Crystal & System & Theory & Remark & IR intensity per cell with the field normal to the surface [km/mol] \\
\hline
α-cristobalite SiO2(101) with 4.9 single silanols per nm² & band of the bend of OH bonded to Si (mixed with the Si-O stretch of OH bonded to Si; motion of the slab's own bonds; the 3rd highest in wavenumber of 4 such; one mode per cell) at the reacting site after the step O-Ru(C5H5)* + HCOOH → O-Ru(O2CH)* + CpH (earlier: RuCp2 binds at O-H and loses Cp as CpH), 1.6 nm² cell & r2SCAN+rVV10 & not checked against measurements; the product may have lower forms & 63 \\